Zr2S3 [P-31c] | r²SCAN | plasma frequency: 2.86 eV | rms Fermi velocity: 4.06 ×10⁵ m/s | resistivity times mean free path: 25.0 ×10⁻¹⁶ Ω m² | lowest plasma frequency: 1.48 eV | highest plasma frequency: 3.34 eV | resistivity times mean free path along best axis: 18.5 ×10⁻¹⁶ Ω m²
LaRuAs2 [I4/mmm], 99Ru Mössbauer spectrum | r²SCAN | isomer shift against Ru metal (Ru): -0.52 mm/s | quadrupole coupling (Ru): 0.26 mm/s | field gradient Vzz (Ru): 3.42 ×10²¹ V/m² | field gradient's asymmetry (Ru): 0.00
Hf2InN [R3m] | r²SCAN | states at the Fermi level: 0.34 per eV per atom
TaW4Mo5 [P4/mmm] | r²SCAN (remark: metallic, and in good metals electrons carry most of the heat) | bulk over shear modulus: 2.11 | longitudinal sound speed: 5.65 km/s | transverse sound speed: 3.05 km/s | mean sound speed: 3.40 km/s | Debye temperature: 402 K | minimum lattice thermal conductivity: 1.0 W/(m K)